DFT results

[DFT-HSE06] tetragonal MgZn₂N₂ [I4̄m2, tetragonal]: E_form = -0.26 eV atom⁻¹